In2AlGaSe6 (P1), +2.25% uniaxial strain along [001] | GGA-PBEsol | mean electron effective mass 0.13 electron masses
BaSe₂Te (P-42₁m, tetragonal) | HSE | formation energy -1.20 eV per atom
Bi₂SbAsS₆Se₂ (P1, triclinic), on the lattice of In2SbAsS6Se2 | r²SCAN | computed band gap 1.66 eV
Hf₄CB (I4₁md, tetragonal) | GGA-PBEsol | density of states within about 0.4 eV of the Fermi level 0.741 states/eV per atom
In₂Ga₂BAs₅ (Cm, monoclinic), +1% uniaxial strain along [100] | OFR2 | computed band gap 0.15 eV
HfS₅ (Cmcm, orthorhombic) | LDA (remark: doubtful: it includes the strain energy of another functional's geometry) | formation energy -0.87 eV per atom
YLuH₂O₂S₂ (Pm, monoclinic) | r²SCAN | hole mass (harmonic mean over directions) 1.006 m_e
NbAgGe₂ (P4/nmm, tetragonal) | PET-MAD-S 1.6 (machine-learned potential) | formation energy -0.12 eV per atom
VPt2S4Te2 (C2/m) | r²SCAN+rVV10 | density of states within about 0.2 eV of the Fermi level 0.317 states/eV per atom | largest spin moment on one atom 1.599 μB
RhPtAl₂ (Fm-3m, cubic) | RPA@r²SCAN | formation energy -1.00 eV per atom
Al₅PSb₄ (R3m, rhombohedral) | GGA-PBEsol | volume 27.4 Å³ per atom
TiNi₅ (F-43m, cubic) | SevenNet-l3i5 (machine-learned potential) | lowest optical phonon at the zone centre (negative if imaginary) 42.46 cm⁻¹